Compound; Space group; System; Theory; Result; experiment
CuPt-ordered InGaAs2; R3m; T/K = 300; r²SCAN+rVV10; "lattice thermal conductivity (a) 20 W/(m K); lattice thermal conductivity (b) 20 W/(m K); lattice thermal conductivity (c) 18 W/(m K)"; In0.5Ga0.5As (alloy, F-43m): thermal conductivity 0.05 W/(cm K), or 5 W/(m K) (polycrystal, lattice part, minimum of the alloy series)
BaCu2F8; C2; T/K = 300; r2SCAN; "lattice thermal conductivity 0.75 W/(m K); isotopically pure lattice thermal conductivity 0.75 W/(m K); lattice thermal conductivity in 100 nm grains 0.70 W/(m K); lattice thermal diffusivity 0.33 mm²/s; isochoric heat capacity 2.31 MJ/(m³ K); heat capacity weighted anharmonic linewidth percent of frequency 7.4"; -
CdCo2F6; P-31m; T/K = 300; r²SCAN+U; "lattice thermal conductivity (a) 5.3 W/(m K); lattice thermal conductivity (b) 5.3 W/(m K); lattice thermal conductivity (c) 4.5 W/(m K)"; -
Ag3GeP7; P2_1/m; T/K = 600; r2SCAN; "lattice thermal conductivity (a) 1.3 W/(m K); lattice thermal conductivity (b) 1.2 W/(m K); lattice thermal conductivity (c) 1.0 W/(m K)"; -